First-principles data

optB88-vdW predicts that Co2NiRu [P4/mmm] has a volume of 12 Å³ per atom.
PBEsol predicts that Ga5InP6 [P3m1] has a hole mass (harmonic mean over directions) of 0.276 m_e.
PBEsol predicts that Ir2O8TiW [Pm] (remark: doubtful: it includes the strain energy of another functional's geometry) has a formation energy of -1.7 eV per atom.
PET-OMat-S (machine-learned potential) predicts that Li4AgInSn2 [R-3m] has a volume of 19 Å³ per atom.
r2SCAN predicts that Mg2S3SeZn2 [P3m1] (+0.8% isotropic strain within the (10-10) plane) has a hole mass (harmonic mean over directions) of 0.631 m_e.
PBEsol predicts that CdMg6O8Zn [P4/mmm] (+2% strain along the [001] axis, no transverse cell relaxation) has a mean distance to the nearest neighbour of 2.127 Å, a shortest distance from O to its first shell of neighbours of 2.053 Å and a longest distance from O to its first shell of neighbours of 2.323 Å.
PBEsol gives FeNi6Pt [P4/mmm] a lattice constant a of 3.552 Å, a lattice constant c of 7.063 Å, a density of 11.24 g/cm³ and a mean distance to the nearest neighbour of 2.466 Å.
SevenNet-0+D3(BJ) (machine-learned potential) predicts that LaNaS2 [R-3m] has a volume of 25 Å³ per atom.